With r2SCAN+SOC, we obtain for monoclinic Hf6TaNbAl4 in C2/m, No. 12 (remark: doubtful: it includes the strain energy of another functional's geometry) an enthalpy of mixing ΔH_mix from the P-3m1 end members Hf3NbAl2 and Hf3TaAl2 of -0.103 meV atom⁻¹.